Calculated properties

At the MACE-MPA-0 (machine-learned potential) level, orthorhombic Pt3VZn5 (Imm2) (remark: doubtful: the cell and its end members may not have kept one structure) shows a mixing enthalpy with respect to I4/mmm VZn8 and I4/mmm VPt8 of -308.3 meV per atom.